Simulation summary

Compound; System; Functional; Remark; Result
amorphous Si₃N₄ with 4.3 NH₂ and 4.3 NH per 100 Å² of surface; "reaction [C5H9O2]* + Mo(CO)6 → [C5H9O2]Mo(CO)5* + CO at a full inhibitor layer of pivalic acid (bound by tBuCOOH + NH2* → C5H9O2* + NH3; 3.4 per nm²), less one molecule per cell,, 1.16 nm² cell, gas at 10 Pa"; transition-state theory on r2SCAN+rVV10; "not checked against measurements; its edge-sharing tetrahedra may be unusually reactive; one patch of a glass that a learned potential made; the slab has a lower form; with estimated vibrations"; "Arrhenius activation energy Ea with the adsorbed state as initial state, T = 250 °C 1.36 eV; log10 of the prefactor of the reaction from the adsorbed state in s⁻¹ at 250 °C 12.6; log10 k_fwd (k_fwd in s⁻¹, adsorbed reactant) at 250 °C -0.6; log10 of the reverse rate constant in s⁻¹ at 250 °C 8.8; log10 of the reaction probability at 250 °C -12.5"
amorphous SiO₂ with 4.1 OH/nm²; "reaction O-H* + HfCp(NMe2)3 → O-Hf(C5H5)(NMe2)2* + HNMe2 (HfCp(NMe2)3 = (cyclopentadienyl)tris(dimethylamido)hafnium) at a full inhibitor layer of acetic acid (bound by AcOH + OH* → C2H3O2* + H2O; 3.4 per nm²), less one molecule per cell,, 1.45 nm² cell, gas at 10 Pa"; transition-state theory on rev-vdW-DF2//r2SCAN+rVV10; "not checked against measurements; from a constrained structure, not a true saddle; one patch of a glass that a learned potential made; the slab has a lower form; with estimated vibrations"; "Arrhenius activation energy Ea with the adsorbed state as initial state, T = 250 °C 0.61 eV; log10 k_fwd (k_fwd in s⁻¹, adsorbed reactant) at 250 °C 4.4; log10 of the reverse rate constant in s⁻¹ at 250 °C 2.3; log10 of the reaction probability at 250 °C -8.2"
amorphous Al₂O₃ with 7.2 OH/nm²; "reaction [C2H5O]* + Ru(tmm)(CO)3 → [C2H5O]Ru(tmm)(CO)2* + CO (Ru(tmm)(CO)3 = tricarbonyl(trimethylenemethane)ruthenium) at a full inhibitor layer of ethanol (bound by EtOH + OH* → C2H5O* + H2O; 5.4 per nm²), less one molecule per cell,, 1.11 nm² cell, gas at 10 Pa"; transition-state theory on optB88-vdW//r2SCAN+rVV10; "not checked against measurements; a spectator ligand has slipped on or left its metal; from a constrained structure, not a true saddle; one patch of a glass that a learned potential made; the slab has a lower form; the true top may be higher; with estimated vibrations"; "Arrhenius activation energy Ea with the adsorbed state as initial state, T = 250 °C 2.27 eV; log10 k_fwd (k_fwd in s⁻¹, adsorbed reactant) at 250 °C -8.8; log10 of the reaction probability at 250 °C -18.3"
amorphous HfO₂ with 6.7 OH/nm²; "reaction O-H* + Hf(NMe2)4 → O-Hf(NMe2)3* + HNMe2 (Hf(NMe2)4 = tetrakis(dimethylamido)hafnium) at a full inhibitor layer of ethanol (bound by EtOH + OH* → C2H5O* + H2O; 5.9 per nm²), less one molecule per cell,, 1.19 nm² cell, gas at 10 Pa"; transition-state theory on HSE06-D3(BJ)//r2SCAN+rVV10; "not checked against measurements; an unconfirmed saddle; one patch of a glass that a learned potential made; with estimated vibrations"; "Arrhenius activation energy Ea with the adsorbed state as initial state, T = 250 °C 1.07 eV; log10 k_fwd (k_fwd in s⁻¹, adsorbed reactant) at 250 °C -0.4; log10 of the reverse rate constant in s⁻¹ at 250 °C 11.7; log10 of the reaction probability at 250 °C -11.5"
bare TiN(100); "reaction [C6H6N]* + Ru(PhEt)(Et-chd) → [C6H6N]Ru(PhEt)* + Et-chd (Ru(PhEt)(Et-chd) = (1-ethyl-1,4-cyclohexadiene)(ethylbenzene)ruthenium) at a full inhibitor layer of aniline (bound by aniline → C6H6N* + ½ H2; 4.5 per nm²), less one molecule per cell,, 1.78 nm² cell, gas at 10 Pa"; transition-state theory on r2SCAN+rVV10; "not checked against measurements; from a constrained structure, not a true saddle; its electronic state is in doubt; with estimated vibrations"; "Arrhenius activation energy Ea with the adsorbed state as initial state, T = 250 °C 2.30 eV; log10 of the prefactor of the reaction from the adsorbed state in s⁻¹ at 250 °C 13.9; log10 k_fwd (k_fwd in s⁻¹, adsorbed reactant) at 250 °C -8.3"
clean W(110); "reaction Hf(OtBu)4 → C16H35HfO4* + H* (by C-H scission; Hf(OtBu)4 = tetrakis(tert-butoxo)hafnium) at a full inhibitor layer of 3-hexyne (bound by hexyne → C6H9* + ½ H2; 3.4 per nm²), 1.48 nm² cell, gas at 10 Pa"; transition-state theory on rev-vdW-DF2//r2SCAN+rVV10; "not checked against measurements; with estimated vibrations"; "Arrhenius activation energy Ea with the adsorbed state as initial state, T = 250 °C 2.63 eV; log10 k_fwd (k_fwd in s⁻¹, adsorbed reactant) at 250 °C -15.6; log10 of the reverse rate constant in s⁻¹ at 250 °C 9.4; log10 of the reaction probability at 250 °C -30.6"
clean Ru(0001); "reaction HfCp2Cl2 → C10H9Cl2Hf* + H* (by C-H scission; HfCp2Cl2 = dichlorobis(cyclopentadienyl)hafnium) at a full inhibitor layer of bis(dimethylamino)dimethylsilane (bound by SiMe2(NMe2)2 → SiC6H17N2* + ½ H2; 1.9 per nm²), 1.57 nm² cell, gas at 10 Pa"; transition-state theory on r2SCAN+rVV10; "not checked against measurements; an unconfirmed saddle; the inhibitors move aside, over an unknown barrier; with estimated vibrations"; "Arrhenius activation energy Ea with the adsorbed state as initial state, T = 250 °C 1.20 eV; log10 of the prefactor of the reaction from the adsorbed state in s⁻¹ at 250 °C 12.2; log10 k_fwd (k_fwd in s⁻¹, adsorbed reactant) at 250 °C 0.6; log10 of the reverse rate constant in s⁻¹ at 250 °C 4.8; log10 of the reaction probability at 250 °C -11.8"
clean Cu(111); reaction thiophene → C4H3S* + H* (by C-H scission), 0.88 nm² cell, gas at 10 Pa; transition-state theory on rev-vdW-DF2//r2SCAN+rVV10; this method missed its lab check on sticking probabilities; "Arrhenius activation energy Ea with the adsorbed state as initial state, T = 250 °C 1.19 eV; log10 k_fwd (k_fwd in s⁻¹, adsorbed reactant) at 250 °C 1.2; log10 of the reverse rate constant in s⁻¹ at 250 °C 5.0; log10 of the reaction probability at 250 °C -10.0"
clean Co(0001); "reaction AlMe2(OiPr) → C5H12AlO* + H* (by C-H scission; AlMe2(OiPr) = isopropoxodimethylaluminium), 0.84 nm² cell, gas at 10 Pa"; transition-state theory on r2SCAN+rVV10; "this method missed its lab check on sticking probabilities; with estimated vibrations"; "Arrhenius activation energy Ea with the adsorbed state as initial state, T = 250 °C 0.24 eV; log10 of the prefactor of the reaction from the adsorbed state in s⁻¹ at 250 °C 12.1; log10 k_fwd (k_fwd in s⁻¹, adsorbed reactant) at 250 °C 9.8; log10 of the reverse rate constant in s⁻¹ at 250 °C 2.7; log10 of the reaction probability at 250 °C 0.0"
Ge(100)-(2×1) with two H per dimer, one on each dimer atom; reaction Ge-H* + SiH4 → Ge-SiH3* + H2, 1.28 nm² cell, gas at 10 Pa; transition-state theory on ωB97M-V//r2SCAN+rVV10; "r2SCAN+rVV10 missed its lab check on sticking probabilities; other bonds change too"; "Arrhenius activation energy Ea with the adsorbed state as initial state, T = 250 °C 2.22 eV; log10 k_fwd (k_fwd in s⁻¹, adsorbed reactant) at 250 °C -9.6; log10 of the reverse rate constant in s⁻¹ at 250 °C -12.5; log10 of the reaction probability at 250 °C -21.7"